Calculated properties

| Compound | Case | Method | Remark | Principal ¹⁴N hyperfine value (smallest in size) [MHz] | Principal ¹⁴N hyperfine value (middle in size) [MHz] | Principal ¹⁴N hyperfine value (largest in size) [MHz] | Core-polarization part of the isotropic ¹⁴N hyperfine coupling [MHz] |
|---|---|---|---|---|---|---|---|
| sinoite (Si2N2O) | Bi_Si defect, charge -2, spin 1/2, about C1 symmetry, nucleus: N with 2 Si at 1.64 Å, 2.65 Å from the atom with the most spin | HSE | this charge is never the stable one | 29.2 | 29.3 | 45.9 | -5.05 |